Calculated properties

Formula, Symmetry, System, Theory, Result
In1 Ta1 Zr2, "P4/mmm, no. 123", -, r2SCAN meta-GGA, ab-plane ρ × λ 9.003 10⁻¹⁶ Ω m²; c-axis resistivity–mean free path product 24.57 10⁻¹⁶ Ω m²
C1 N1 Ta1 Ti1, "R3m, no. 160", -, rev-vdW-DF2, ab-plane ρ × λ 7.094 10⁻¹⁶ Ω m²; c-axis resistivity–mean free path product 13.40 10⁻¹⁶ Ω m²
RuB, I41md, -, BEEF-vdW, ab-plane ρ × λ 9.856 10⁻¹⁶ Ω m²; c-axis resistivity–mean free path product 10.63 10⁻¹⁶ Ω m²
Hf2 N1 Pd1, "R-3m, no. 166", -, r2SCAN meta-GGA, ab-plane ρ × λ 9.588 10⁻¹⁶ Ω m²
Sc2TeSe, R-3m, -, r2SCAN meta-GGA, ab-plane ρ × λ 17.11 10⁻¹⁶ Ω m²; c-axis resistivity–mean free path product 56.32 10⁻¹⁶ Ω m²; energy difference ΔE with respect to the P63/mmc phase 58.09 meV per atom
rock-salt LaO, "Fm-3m, no. 225", "(001) plane strained biaxially by +3%, remaining dimensions unchanged", GGA-PBEsol, ab-plane ρ × λ 9.045 10⁻¹⁶ Ω m²; c-axis resistivity–mean free path product 8.640 10⁻¹⁶ Ω m²; energy difference ΔE with respect to the unstrained lattice 28.88 meV per atom; mean in-plane stress σ∥ (positive = tensile) 8.541 GPa
α-Ti, -, -, optB86b-vdW, ab-plane ρ × λ 12.69 10⁻¹⁶ Ω m²; c-axis resistivity–mean free path product 9.876 10⁻¹⁶ Ω m²
In1 La4 Zn1, "P4/mmm, no. 123", -, GGA-PBEsol, ab-plane ρ × λ 9.247 10⁻¹⁶ Ω m²; c-axis resistivity–mean free path product 18.36 10⁻¹⁶ Ω m²; Voigt-Reuss-Hill Poisson ratio ν_VRH 0.313; polycrystalline longitudinal sound velocity 2.856 km s⁻¹; polycrystalline transverse sound velocity 1.490 km s⁻¹; Debye temperature from elastic wave velocities 160.7 K
YZrCu2Ga2, P-6m2, -, GGA-PBEsol, ab-plane ρ × λ 16.68 10⁻¹⁶ Ω m²; c-axis resistivity–mean free path product 13.14 10⁻¹⁶ Ω m²; Voigt-Reuss-Hill Poisson ratio ν_VRH 0.267; polycrystalline longitudinal sound velocity 5.079 km s⁻¹; polycrystalline transverse sound velocity 2.864 km s⁻¹; Debye temperature from elastic wave velocities 366.0 K
Ag1 Sc2 Zn1, "P4/mmm, no. 123", -, r2SCAN meta-GGA, ab-plane ρ × λ 11.76 10⁻¹⁶ Ω m²; c-axis resistivity–mean free path product 21.68 10⁻¹⁶ Ω m²
Ba1 Cu1 Ga1 Ni1, "R3m, no. 160", -, r2SCAN meta-GGA, ab-plane ρ × λ 10.26 10⁻¹⁶ Ω m²; c-axis resistivity–mean free path product 26.99 10⁻¹⁶ Ω m²
P1 Pt3 Y1, "I4mm, no. 107", -, GGA-PBEsol, ab-plane ρ × λ 16.39 10⁻¹⁶ Ω m²; c-axis resistivity–mean free path product 20.82 10⁻¹⁶ Ω m²; Voigt-Reuss-Hill Poisson ratio ν_VRH 0.336; polycrystalline longitudinal sound velocity 4.546 km s⁻¹; polycrystalline transverse sound velocity 2.259 km s⁻¹; Debye temperature from elastic wave velocities 293.5 K
Ga1 Li2 Rh1, "P4/mmm, no. 123", -, GGA-PBEsol, ab-plane ρ × λ 10.33 10⁻¹⁶ Ω m²; c-axis resistivity–mean free path product 13.39 10⁻¹⁶ Ω m²
MoMgZn2, P4/mmm, on the lattice of MoAgZn2, r2SCAN meta-GGA, ab-plane ρ × λ 8.618 10⁻¹⁶ Ω m²; c-axis resistivity–mean free path product 13.77 10⁻¹⁶ Ω m²
Ba2PtCuSb2, P-6m2, -, GGA-PBEsol, ab-plane ρ × λ 21.76 10⁻¹⁶ Ω m²; c-axis resistivity–mean free path product 351.6 10⁻¹⁶ Ω m²; Voigt-Reuss-Hill Poisson ratio ν_VRH 0.293; polycrystalline longitudinal sound velocity 3.547 km s⁻¹; polycrystalline transverse sound velocity 1.918 km s⁻¹; Debye temperature from elastic wave velocities 208.6 K
La3 S2 Se1, "P-3m1, no. 164", -, GGA-PBEsol, ab-plane ρ × λ 13.68 10⁻¹⁶ Ω m²; c-axis resistivity–mean free path product 13.91 10⁻¹⁶ Ω m²; Voigt-Reuss-Hill Poisson ratio ν_VRH 0.294; polycrystalline longitudinal sound velocity 4.774 km s⁻¹; polycrystalline transverse sound velocity 2.580 km s⁻¹; Debye temperature from elastic wave velocities 291.7 K